Computed values

NiZnSn [#216] was studied in r2SCAN meta-GGA, where its mass per unit volume equals 7.93 g/cc, its energy relative to competing phases equals 36 meV per atom, its E_coh per atom equals 3.29 eV/atom and its total density of states (TDOS) at EF equals 0.41 per eV per atom.
Within r2SCAN meta-GGA, Y3SbO6 [R3] is found to have a mass per unit volume of 5.23 g/cc, an energy relative to competing phases of 174 meV per atom and an E_coh per atom of 6.33 eV/atom.
Within r2SCAN+U+rVV10, MnTiSe4 [#10] is found to have a mass per unit volume of 5.26 g/cc, an energy relative to competing phases of 78 meV per atom and a total density of states (TDOS) at EF of 0.40 per eV per atom.
Within r2SCAN meta-GGA, NdCu4Si2 [#136] is found to have a mass per unit volume of 7.22 g/cc, an energy relative to competing phases of 98 meV per atom and a total density of states (TDOS) at EF of 0.36 per eV per atom.
Within r2SCAN+rVV10, Sr2Pd2Bi3 [#12] is found to have a mass per unit volume of 8.42 g/cc, an energy relative to competing phases of 94 meV per atom, an E_coh per atom of 3.55 eV/atom and a total density of states (TDOS) at EF of 0.35 per eV per atom.
Zr5Al3N [#193] was studied in r2SCAN meta-GGA, where its mass per unit volume equals 5.53 g/cc, its energy relative to competing phases equals 52 meV per atom, its E_coh per atom equals 5.69 eV/atom and its total density of states (TDOS) at EF equals 0.62 per eV per atom.
Within r2SCAN meta-GGA, NiAs-type PtSn [P63/mmc] is found to have a mass per unit volume of 12.82 g/cc, an energy relative to competing phases of -84 meV per atom, an E_coh per atom of 5.04 eV/atom and a total density of states (TDOS) at EF of 0.34 per eV per atom. When PtSn (P63/mmc) is measured, the density is 13.18 g/cm³ (niggliite, nickeline group).
Within r2SCAN meta-GGA, TmNiGa4 [#63] is found to have a mass per unit volume of 8.54 g/cc, an energy relative to competing phases of -4 meV per atom and a total density of states (TDOS) at EF of 0.28 per eV per atom.
Within r2SCAN meta-GGA, Hf3Co8Ga [#160] is found to have a mass per unit volume of 11.25 g/cc, an energy relative to competing phases of 58 meV per atom, an E_coh per atom of 5.23 eV/atom and a total density of states (TDOS) at EF of 0.87 per eV per atom.
CeZnGe2 [I4/mmm] was studied in r2SCAN meta-GGA, where its mass per unit volume equals 7.07 g/cc, its energy relative to competing phases equals 34 meV per atom, its E_coh per atom equals 3.84 eV/atom and its total density of states (TDOS) at EF equals 0.55 per eV per atom.
Ho6NiBi2 [#189] was studied in r2SCAN meta-GGA, where its mass per unit volume equals 9.99 g/cc and its total density of states (TDOS) at EF equals 0.58 per eV per atom.
Cu2ZnTiSe4 [#31] was studied in r2SCAN meta-GGA, where its mass per unit volume equals 5.24 g/cc, its energy relative to competing phases equals 73 meV per atom and its E_coh per atom equals 3.72 eV/atom.
CuAu6Al2 [#69] was studied in r2SCAN+rVV10, where its mass per unit volume equals 15.07 g/cc, its energy relative to competing phases equals -3 meV per atom, its E_coh per atom equals 4.06 eV/atom and its total density of states (TDOS) at EF equals 0.27 per eV per atom.
Y3AgS [#62] was studied in r2SCAN meta-GGA, where its mass per unit volume equals 5.28 g/cc, its energy relative to competing phases equals 31 meV per atom, its E_coh per atom equals 4.66 eV/atom and its total density of states (TDOS) at EF equals 0.55 per eV per atom.
Within r2SCAN meta-GGA, La9Ni2In3 [#164] is found to have a mass per unit volume of 6.41 g/cc, an energy relative to competing phases of 82 meV per atom, an E_coh per atom of 4.05 eV/atom and a total density of states (TDOS) at EF of 1.09 per eV per atom.
filled skutterudite Co4SnSb12 was studied in r2SCAN+rVV10, where its mass per unit volume equals 7.98 g/cc, its energy relative to competing phases equals 71 meV per atom, its E_coh per atom equals 3.39 eV/atom and its total density of states (TDOS) at EF equals 0.36 per eV per atom.